* ordered Sn₀.₅Si₀.₅C (R3m, #160), (112̄0) face, 10.0 Å film: r2SCAN ionization energy 5.14 eV
* TiSiO₄ (titanium orthosilicate) (Pmn2₁, #31), (100) face, 8.4 Å film: PBEsol ionization energy 6.22 eV
* In2AlSb2As (Imm2), (100) surface, 8.8 Å film: r²SCAN+D3(BJ) ionization energy 4.94 eV
* CaCdBr₄ (P2/m, #10), 2D sheet, 1 layer: LDA ionization energy 7.71 eV